DFT results

SrCaVO4 (space group I4mm) by CHGNet 0.3.0 (machine-learned potential) -> lowest zone-centre optic mode frequency (negative when imaginary) 65.71 cm-1
Nb3Mo3PtAl (space group Pmm2) by DFT-PBE -> density of states within about 0.2 eV of the Fermi energy 1.150 states/eV per atom